formula, space group, functional, remark, result
Ti₂Ni₂Ir₂GaAl, No. 115, r²SCAN, -, Ti 3d electron count per atom (filled states) 2.9; barycentre of the filled part of the Ti 3d band referenced to the Fermi energy -2.82 eV; Ni 3d electron count per atom (filled states) 8.8; barycentre of the filled part of the Ni 3d band referenced to the Fermi energy -2.37 eV; Ir 5d electron count per atom (filled states) 8.0; barycentre of the filled part of the Ir 5d band referenced to the Fermi energy -3.64 eV
CaZrPt2Ga2, P-3m1, r²SCAN, -, Vzz(Ca) -2.10 ×10²¹ V/m²; asymmetry parameter η of the Ca EFG tensor 0.00; Ca quadrupolar coupling constant CQ (absolute value) 2.07 MHz; frequency of the uppermost Ca NQR line 0.444 MHz; Vzz(Zr) 2.37 ×10²¹ V/m²; asymmetry parameter η of the Zr EFG tensor 0.00
Na3Al2As3, Cmcm, r2SCAN shifted to the HSE06 gap, -, calculated energy difference ΔE (absorption onset minus band gap) 0.21 eV; threshold energy for direct absorption of 10 per micrometer 2.78 eV; 589 nm absorption coefficient due to k-conserving transitions 0.023 per μm; limiting efficiency of a 0.5-micrometre-thick solar cell based on the direct absorption spectrum 15.4 %
Sc2Ti2O5Se2, I4/mmm, r²SCAN, -, Sc 3d electron count per atom (filled states) 1.4; occupied Sc 3d band center relative to the valence band maximum -2.98 eV; Ti 3d electron count per atom (filled states) 2.0; occupied Ti 3d band center relative to the valence band maximum -5.72 eV; O 2p electron count per atom (filled states) 4.9; occupied O 2p band center relative to the valence band maximum -4.95 eV
scandium gold oxide (Sc₄Au₂O), No. 139, r²SCAN, -, avg. Bader vol. (Sc) 11.4 Å³; avg. Bader vol. (Au) 35.8 Å³; avg. Bader vol. (O) 12.1 Å³
Pd-In-Bi compound Pd₈In₂Bi, No. 12, r²SCAN, -, volume 16.7 Å3/atom
Sc-Fe-Bi compound Sc₄FeBi, No. 15, r²SCAN, -, formation energy -0.31 eV/atom
palladium gallium telluride (Pd₂GaTe₃), No. 164, r2SCAN+rVV10, -, nearest-neighbour bond length d(Pd–Te) 2.64 Å; nearest-neighbour bond length d(Pd–Ga) 2.68 Å
Zr4AgAuN2, Amm2, r²SCAN, -, real dielectric function ε1(633 nm) -2.8; imaginary permittivity ε″ at 633 nm 20
CuSeCl, No. 64, r2SCAN+rVV10 shifted to the HSE06 gap, -, refractive index in the long-wavelength limit 4.34; electronic contribution to the dielectric constant 18.8; birefringence Δn at long wavelengths 2.680; birefringence value (Δn) at λ = 589 nm 2.208; threshold energy for direct absorption of 1 per micrometer 1.13 eV; calculated energy difference ΔE (absorption onset minus band gap) 0.08 eV
Sc2Mg7, P-31m, r²SCAN, -, modulus of elasticity in shear 25.2 GPa; Young modulus 63.1 GPa; ν 0.25; density 2.06 g/cm^3; bulk modulus B 42.2 GPa; elastic anisotropy index Aᵁ 3.4
YPaGe2O8, I-4m2, r²SCAN, -, elastic stiffness constant C11 309 GPa; elastic stiffness constant C12 70.5 GPa; elastic stiffness constant C13 120 GPa; elastic stiffness constant C33 375 GPa; elastic stiffness constant C44 65.3 GPa; elastic stiffness constant C66 26.3 GPa
Sc-Au-Al compound ScAu₈Al₂, No. 12, r²SCAN, -, imaginary part of the interband dielectric function at 3 eV 12; imaginary part of the interband dielectric function at 5 eV 6.1
Sc-Rh-Ir compound Sc₂Rh₃Ir₃, No. 47, r²SCAN, "metallic, and in good metals electrons carry most of the heat", B/G ratio 2.17; longitudinal wave speed cL 5.27 km s⁻¹; transverse speed of sound 2.82 km s⁻¹; average sound velocity 3.15 km s⁻¹; Debye temperature TD 381 K; minimum lattice thermal conductivity κ_min 1.0 W/m·K
NiTeI₂, No. 11, r2SCAN+U+rVV10, -, hole eff. mass (b direction) 0.24 mₑ; hole eff. mass (9° from [10−1]) 1.5 mₑ; hole effective mass at 23 degrees from the direction perpendicular to the bc plane 2.3 mₑ
barium gallium germanide (Ba₇Ga₄Ge₉), No. 42, r²SCAN, -, average QTAIM charge of Ba 1.22 e; average QTAIM charge of Ga -0.16 e; average QTAIM charge of Ge -0.88 e
LaCeCu₂O₂Se₂, No. 99, r²SCAN, -, effective mass of electrons 1.30 mₑ
calcium palladium indium oxide (Ca₂PdInO₆), No. 14, r²SCAN, -, "ωp 1.06 eV; r.m.s. Fermi speed 1.05 ×10⁵ m/s; interconnect figure of merit ρλ 49.7 ×10⁻¹⁶ Ω m²; ωp,min 1.03 eV; largest principal value of ωp 1.11 eV; figure of merit ρλ along the optimal transport axis 45.8 ×10⁻¹⁶ Ω m²"
Ti-Mn-Rh compound TiMn₂Rh₃, No. 65, r²SCAN, -, net magnetic moment μ 1.54 μB per atom
La-Ni-Pd-Al compound LaNiPdAl, No. 186, r²SCAN, -, La 5d electron count per atom (filled states) 2.1; barycentre of the filled part of the La 5d band referenced to the Fermi energy -2.40 eV; La 4f electron count per atom (filled states) 0.2; barycentre of the filled part of the La 4f band referenced to the Fermi energy -1.95 eV; Ni 3d electron count per atom (filled states) 8.9; barycentre of the filled part of the Ni 3d band referenced to the Fermi energy -1.72 eV
Ca-La-Pd compound CaLa₃Pd₁₂, No. 123, r²SCAN, -, avg. Bader vol. (Ca) 11.6 Å³; avg. Bader vol. (La) 18.0 Å³; avg. Bader vol. (Pd) 18.8 Å³
magnesium manganese gallium oxide (MgMnGa₂O₆), No. 146, r2SCAN+U, -, energy above hull (E_hull) 26 meV atom⁻¹; density 5.42 g/cm^3
TlMnH₂Cl₈, No. 12, r2SCAN+U+rVV10, -, Vzz(Tl) 22.8 ×10²¹ V/m²; asymmetry parameter η of the Tl EFG tensor 0.19; Vzz(Mn) 2.32 ×10²¹ V/m²; asymmetry parameter η of the Mn EFG tensor 0.06; Mn quadrupolar coupling constant CQ (absolute value) 18.5 MHz; frequency of the uppermost Mn NQR line 5.56 MHz
copper magnesium chromium selenide (Cu₃MgCr₈Se₁₆), No. 160, r²SCAN, -, modulus of elasticity in shear 27.0 GPa; Young modulus 72.6 GPa; ν 0.34; density 5.49 g/cm^3; bulk modulus B 77.2 GPa; elastic anisotropy index Aᵁ 0.02